We ran DFT-r2SCAN on Sc2VFe3 (space group P63/mmc) and found that its Im ε$_{inter}$ at ħω = 0.5 eV is 50, its Im ε$_{inter}$ at ħω = 0.75 eV is 48, its Im ε$_{inter}$ at ħω = 1 eV is 41, its Im ε$_{inter}$ at ħω = 1.25 eV is 32, its Im ε$_{inter}$ at ħω = 1.5 eV is 28 and its Im ε$_{inter}$ at ħω = 2 eV is 21.

When orthorhombic Sr$_{4}$AgZn$_{3}$ (space group Pmm2, No. 25) is calculated with DFT-r2SCAN, the Im ε$_{inter}$ at ħω = 3 eV is 3.8 and the Im ε$_{inter}$ at ħω = 5 eV is 2.7.

We ran DFT-r2SCAN on tetragonal MnAu$_{7}$ (space group I4/mmm, No. 139) and found that its Im ε$_{inter}$ at ħω = 3 eV is 9.2 and its Im ε$_{inter}$ at ħω = 5 eV is 5.2.

We ran r2SCAN+rVV10 on rhombohedral K$_{3}$Pd$_{3}$As$_{2}$ (space group R$\bar{3}$m, No. 166) and found that its Im ε$_{inter}$ at ħω = 3 eV is 4.0 and its Im ε$_{inter}$ at ħω = 5 eV is 3.9.

When tetragonal BaAc$_{2}$Tl$_{3}$ (space group P4/mmm, No. 123) is calculated with DFT-r2SCAN, the Im ε$_{inter}$ at ħω = 0.5 eV is 43, the Im ε$_{inter}$ at ħω = 0.75 eV is 34, the Im ε$_{inter}$ at ħω = 1 eV is 33, the Im ε$_{inter}$ at ħω = 1.25 eV is 32, the Im ε$_{inter}$ at ħω = 1.5 eV is 31 and the Im ε$_{inter}$ at ħω = 2 eV is 18.

We ran DFT-r2SCAN on orthorhombic Mg$_{5}$Zn$_{3}$ (space group Cmmm, No. 65) and found that its Im ε$_{inter}$ at ħω = 3 eV is 5.2 and its Im ε$_{inter}$ at ħω = 5 eV is 0.95.

We ran DFT-r2SCAN on orthorhombic Y$_{3}$CuAu$_{2}$Cd$_{2}$In (space group Amm2, No. 38) and found that its Im ε$_{inter}$ at ħω = 3 eV is 11 and its Im ε$_{inter}$ at ħω = 5 eV is 6.9.

We ran DFT-r2SCAN on Re6RhPt (space group P-6m2) and found that its Im ε$_{inter}$ at ħω = 0.5 eV is 54, its Im ε$_{inter}$ at ħω = 0.75 eV is 61, its Im ε$_{inter}$ at ħω = 1 eV is 46, its Im ε$_{inter}$ at ħω = 1.25 eV is 32, its Im ε$_{inter}$ at ħω = 1.5 eV is 30 and its Im ε$_{inter}$ at ħω = 2 eV is 26.

When tetragonal SrLa$_{4}$Pt$_{4}$ (space group I4/m, No. 87) is calculated with DFT-r2SCAN, the Im ε$_{inter}$ at ħω = 3 eV is 6.0 and the Im ε$_{inter}$ at ħω = 5 eV is 5.1.

We ran DFT-r2SCAN on hexagonal Nb$_{2}$AlB$_{6}$ (space group P6/mmm, No. 191) and found that its Im ε$_{inter}$ at ħω = 3 eV is 16 and its Im ε$_{inter}$ at ħω = 5 eV is 9.7.

We ran DFT-r2SCAN on rhombohedral CaTa$_{4}$Se$_{8}$ (space group R$\bar{3}$m, No. 166) and found that its Im ε$_{inter}$ at ħω = 0.5 eV is 34, its Im ε$_{inter}$ at ħω = 0.75 eV is 29, its Im ε$_{inter}$ at ħω = 1 eV is 16, its Im ε$_{inter}$ at ħω = 1.25 eV is 8.8, its Im ε$_{inter}$ at ħω = 1.5 eV is 4.6 and its Im ε$_{inter}$ at ħω = 2 eV is 2.0.

When hexagonal Hf$_{3}$Zr$_{3}$AuSb$_{2}$ (space group P$\bar{6}$2m, No. 189) is calculated with DFT-r2SCAN, the Im ε$_{inter}$ at ħω = 3 eV is 12 and the Im ε$_{inter}$ at ħω = 5 eV is 8.6.

When La6Sn3N2 (space group I4/mmm) is calculated with DFT-r2SCAN, the Im ε$_{inter}$ at ħω = 3 eV is 12 and the Im ε$_{inter}$ at ħω = 5 eV is 7.5.

When orthorhombic NbPdPt$_{6}$ (space group Fmmm, No. 69) is calculated with DFT-r2SCAN, the Im ε$_{inter}$ at ħω = 0.5 eV is 153, the Im ε$_{inter}$ at ħω = 0.75 eV is 105, the Im ε$_{inter}$ at ħω = 1 eV is 70, the Im ε$_{inter}$ at ħω = 1.25 eV is 52, the Im ε$_{inter}$ at ħω = 1.5 eV is 44 and the Im ε$_{inter}$ at ħω = 2 eV is 32.

We ran DFT-r2SCAN on hexagonal plutonium diboride (PuB$_{2}$) (space group P6/mmm, No. 191) and found that its Im ε$_{inter}$ at ħω = 3 eV is 14 and its Im ε$_{inter}$ at ħω = 5 eV is 7.5.

When orthorhombic Cu$_{6}$Zn$_{5}$Al (space group Cmmm, No. 65) is calculated with DFT-r2SCAN, the Im ε$_{inter}$ at ħω = 0.5 eV is 25, the Im ε$_{inter}$ at ħω = 0.75 eV is 6.2, the Im ε$_{inter}$ at ħω = 1 eV is 2.5, the Im ε$_{inter}$ at ħω = 1.25 eV is 1.3, the Im ε$_{inter}$ at ħω = 1.5 eV is 0.87 and the Im ε$_{inter}$ at ħω = 2 eV is 1.3.

When cubic Au$_{2}$ZrAl (space group Fm$\bar{3}$m, No. 225) is calculated with DFT-r2SCAN, the Im ε$_{inter}$ at ħω = 0.5 eV is 12, the Im ε$_{inter}$ at ħω = 0.75 eV is 12, the Im ε$_{inter}$ at ħω = 1 eV is 16, the Im ε$_{inter}$ at ħω = 1.25 eV is 23, the Im ε$_{inter}$ at ħω = 1.5 eV is 24 and the Im ε$_{inter}$ at ħω = 2 eV is 21.

When Mg4TaPd15 (space group P4/mmm) is calculated with DFT-r2SCAN, the Im ε$_{inter}$ at ħω = 3 eV is 14 and the Im ε$_{inter}$ at ħω = 5 eV is 5.3.

We ran r2SCAN+rVV10 on monoclinic La$_{4}$SiAs$_{2}$Se (space group P2/m, No. 10) and found that its Im ε$_{inter}$ at ħω = 3 eV is 7.5 and its Im ε$_{inter}$ at ħω = 5 eV is 7.3.

We ran DFT-r2SCAN on monoclinic La$_{3}$Rh$_{3}$Ga$_{8}$ (space group C2/m, No. 12) and found that its Im ε$_{inter}$ at ħω = 0.5 eV is 56, its Im ε$_{inter}$ at ħω = 0.75 eV is 41, its Im ε$_{inter}$ at ħω = 1 eV is 37, its Im ε$_{inter}$ at ħω = 1.25 eV is 33, its Im ε$_{inter}$ at ħω = 1.5 eV is 31 and its Im ε$_{inter}$ at ħω = 2 eV is 22.

We ran DFT-r2SCAN on rhombohedral NiTeSe$_{2}$ (space group R$\bar{3}$m, No. 166) and found that its Im ε$_{inter}$ at ħω = 0.5 eV is 60, its Im ε$_{inter}$ at ħω = 0.75 eV is 50, its Im ε$_{inter}$ at ħω = 1 eV is 59, its Im ε$_{inter}$ at ħω = 1.25 eV is 40, its Im ε$_{inter}$ at ħω = 1.5 eV is 20 and its Im ε$_{inter}$ at ħω = 2 eV is 15.

When orthorhombic SrIrCuAl$_{5}$ (space group Imm2, No. 44) is calculated with DFT-r2SCAN, the Im ε$_{inter}$ at ħω = 0.5 eV is 54, the Im ε$_{inter}$ at ħω = 0.75 eV is 41, the Im ε$_{inter}$ at ħω = 1 eV is 35, the Im ε$_{inter}$ at ħω = 1.25 eV is 37, the Im ε$_{inter}$ at ħω = 1.5 eV is 27 and the Im ε$_{inter}$ at ħω = 2 eV is 21.

We ran DFT-r2SCAN on orthorhombic Ca$_{3}$AgIn$_{2}$ (space group Cmmm, No. 65) and found that its Im ε$_{inter}$ at ħω = 0.5 eV is 36, its Im ε$_{inter}$ at ħω = 0.75 eV is 24, its Im ε$_{inter}$ at ħω = 1 eV is 24, its Im ε$_{inter}$ at ħω = 1.25 eV is 13, its Im ε$_{inter}$ at ħω = 1.5 eV is 11 and its Im ε$_{inter}$ at ħω = 2 eV is 8.4.

When tetragonal YCoB$_{4}$ (space group I4/mmm, No. 139) is calculated with DFT-r2SCAN, the Im ε$_{inter}$ at ħω = 0.5 eV is 32, the Im ε$_{inter}$ at ħω = 0.75 eV is 17, the Im ε$_{inter}$ at ħω = 1 eV is 20, the Im ε$_{inter}$ at ħω = 1.25 eV is 23, the Im ε$_{inter}$ at ħω = 1.5 eV is 20 and the Im ε$_{inter}$ at ħω = 2 eV is 25.

We ran DFT-r2SCAN on tetragonal RhPd$_{4}$Pt$_{5}$ (space group P4/mmm, No. 123) and found that its Im ε$_{inter}$ at ħω = 3 eV is 12 and its Im ε$_{inter}$ at ħω = 5 eV is 4.3.

We ran DFT-r2SCAN on monoclinic Y$_{4}$Pd$_{2}$In$_{5}$ (space group P2/m, No. 10) and found that its Im ε$_{inter}$ at ħω = 0.5 eV is 86, its Im ε$_{inter}$ at ħω = 0.75 eV is 47, its Im ε$_{inter}$ at ħω = 1 eV is 34, its Im ε$_{inter}$ at ħω = 1.25 eV is 29, its Im ε$_{inter}$ at ħω = 1.5 eV is 20 and its Im ε$_{inter}$ at ħω = 2 eV is 15.

When monoclinic Pd$_{8}$Sn$_{2}$Se (space group C2/m, No. 12) is calculated with DFT-r2SCAN, the Im ε$_{inter}$ at ħω = 0.5 eV is 50, the Im ε$_{inter}$ at ħω = 0.75 eV is 36, the Im ε$_{inter}$ at ħω = 1 eV is 33, the Im ε$_{inter}$ at ħω = 1.25 eV is 29, the Im ε$_{inter}$ at ħω = 1.5 eV is 27 and the Im ε$_{inter}$ at ħω = 2 eV is 19.

We ran DFT-r2SCAN on Ti2RhAl3 (space group P63/mmc) and found that its Im ε$_{inter}$ at ħω = 0.5 eV is 54, its Im ε$_{inter}$ at ħω = 0.75 eV is 54, its Im ε$_{inter}$ at ħω = 1 eV is 47, its Im ε$_{inter}$ at ħω = 1.25 eV is 30, its Im ε$_{inter}$ at ħω = 1.5 eV is 26 and its Im ε$_{inter}$ at ħω = 2 eV is 23.

We ran DFT-r2SCAN on tetragonal LaNiPdSi$_{2}$ (space group I$\bar{4}$m2, No. 119) and found that its Im ε$_{inter}$ at ħω = 0.5 eV is 55, its Im ε$_{inter}$ at ħω = 0.75 eV is 35, its Im ε$_{inter}$ at ħω = 1 eV is 22, its Im ε$_{inter}$ at ħω = 1.25 eV is 14, its Im ε$_{inter}$ at ħω = 1.5 eV is 11 and its Im ε$_{inter}$ at ħω = 2 eV is 9.5.

We ran DFT-r2SCAN on orthorhombic Ca$_{2}$AuAl (space group Amm2, No. 38) and found that its Im ε$_{inter}$ at ħω = 0.5 eV is 46, its Im ε$_{inter}$ at ħω = 0.75 eV is 41, its Im ε$_{inter}$ at ħω = 1 eV is 25, its Im ε$_{inter}$ at ħω = 1.25 eV is 15, its Im ε$_{inter}$ at ħω = 1.5 eV is 12 and its Im ε$_{inter}$ at ħω = 2 eV is 9.1.

We ran DFT-r2SCAN on orthorhombic Mn$_{3}$NiRh$_{4}$ (space group Pmmm, No. 47) and found that its Im ε$_{inter}$ at ħω = 3 eV is 23 and its Im ε$_{inter}$ at ħω = 5 eV is 6.1.

We ran DFT-r2SCAN on hexagonal YAgGa (space group P$\bar{6}$2m, No. 189) and found that its Im ε$_{inter}$ at ħω = 0.5 eV is 78, its Im ε$_{inter}$ at ħω = 0.75 eV is 30, its Im ε$_{inter}$ at ħω = 1 eV is 18, its Im ε$_{inter}$ at ħω = 1.25 eV is 17, its Im ε$_{inter}$ at ħω = 1.5 eV is 16 and its Im ε$_{inter}$ at ħω = 2 eV is 14.